DFT results

BaPt3 in No. 166, (10-11) face, a half layer of Pt termination above Pt and Ba; r²SCAN; work function 4.08 eV
ZrMnIr in Imma, (101) surface, ending in half a plane of Zr over Mn; r²SCAN; work function 3.96 eV
LaSb2 in Cmce, (101) surface, ending in La over Sb; r2SCAN+rVV10; work function 3.97 eV
TiNbN2 in P4/mmm, (001) surface, ending in NbN over TiN; r²SCAN; work function 2.76 eV
Ca2LaRh in Cmcm, (010) surface, ending in La over 2 Ca; r²SCAN; work function 2.89 eV
B3V2 in No. 63, (131) face, B termination above B and VB; r²SCAN; work function 4.68 eV
La2NiGa10 in I4/mmm, (001) surface, ending in Ga over 2 Ga and Ga; r²SCAN; work function 4.39 eV
CaPd4Sb3Sr2 in No. 115, (112) face, Sb termination above Pd; r²SCAN; work function 3.64 eV
CoNi5 in No. 12, (20-1) face, CoNi2 termination above 3 Ni; r²SCAN; work function 4.98 eV
Zr6O2N in Pnnm, (001) surface, ending in Zr2O over Zr2N; r²SCAN; work function 2.94 eV
YScMg2Ag4 in R-3m, (0001) surface, ending in half a plane of Ag over Mg; r²SCAN; work function 3.61 eV
Bi6O12Se in No. 148, (10-11) face, O termination above Se; r²SCAN; work function 5.44 eV